Calculated properties

At the r2SCAN meta-GGA level, monoclinic RuSi2P2 (space group Cc, no. 9) shows a magnetic moment of 0.0 μB/atom. According to r2SCAN meta-GGA, Ti2SeS (space group P-6m2) has a magnetic moment of 0.0 μB/atom. At the r2SCAN+rVV10 level, trigonal Ba3GeTeF5 (space group P-3m1, no. 164) shows a magnetic moment of 0.0 μB/atom. At the r2SCAN meta-GGA level, tetragonal YNb7Zn2 (space group P4/mmm, no. 123) shows a magnetic moment of 0.0 μB/atom. At the rev-vdW-DF2 level, hexagonal KNbO2 (space group P-6m2, no. 187) shows a magnetic moment of 0.0 μB/atom. According to r2SCAN meta-GGA, orthorhombic LuNiGe2Si (space group Cmmm, no. 65) has a magnetic moment of 0.0 μB/atom. At the GGA-PBEsol level, Nd4Ti3O12 (space group R-3) (remark: 4f moments left out) shows a magnetic moment of 0.0 μB/atom. At the r2SCAN+rVV10 level, matlockite lead fluorochloride shows a magnetic moment of 0.0 μB/atom. At the HSE06 hybrid DFT level, monoclinic HgTaO3 (space group C2/m, no. 12) shows a magnetic moment of 0.0 μB/atom. According to r2SCAN+rVV10, Rb7NaZn2O6 (space group P-1) has a magnetic moment of 0.0 μB/atom. At the r2SCAN meta-GGA level, trigonal Ir2Al2Ge (space group P-3m1, no. 164) shows a magnetic moment of 0.0 μB/atom. According to r2SCAN+rVV10, triclinic Cs2SiSbP (space group P-1, no. 2) has a magnetic moment of 0.0 μB/atom.